Au3In in I4/mmm; PBEsol; resistivity at 300 K 10 μΩ cm
tetragonal scandium palladium sulfide (ScPd5S) in P4/mmm; r²SCAN; resistivity at 300 K 58 μΩ cm
monoclinic Ca2Au3Ga intermetallic in Cm; PBEsol; resistivity at 300 K 27 μΩ cm
NbRhNi2 in P4/mmm; PBEsol; resistivity at 300 K 10 μΩ cm
rhombohedral Pd in R-3m; PBEsol; resistivity at 300 K 15 μΩ cm [observed: Pd (Fm-3m): resistivity = 10.5 μΩ cm (electrical conductivity)]
hexagonal HfNbCSn in P63mc; r²SCAN; resistivity at 300 K 31 μΩ cm
YTa2Ga4 in I4/mmm; r²SCAN; resistivity at 300 K 31 μΩ cm
cubic YCu2Sn intermetallic in Fm-3m; PBEsol; resistivity at 300 K 13 μΩ cm